Q: What does hybrid DFT (HSE06) give for Hf at the W position in orthorhombic WO3 (space group #60) (1 in 8)?
A: The theoretical energy separation between the highest filled and lowest empty states is 0.000 eV.

Task: estimate the DFT (r2SCAN) result for the (110) face of tetragonal In2AsBi (space group #122) (6.9 Å film).
Answer: IP 4.6 eV

Task: estimate the hybrid DFT (HSE06) result for Cl substituting for Se (next to 2 Ga and 2 In) in In3Ga3Se8 (space group R-3m) (1 in 16) (remark: doubtful: the cells may differ in a second way, such as a distortion that only some of them made, so their differences needn't come from the stated change).
Answer: energy of substitution -0.2 eV

Task: estimate the DFT (LDA) result for a neutral S self-interstitial in triclinic NbS2F2 (space group #2) (30-atom cell, from the pure elements) (remark: doubtful: it includes the strain energy of another functional's geometry).
Answer: defect formation enthalpy ΔHf 1.4 eV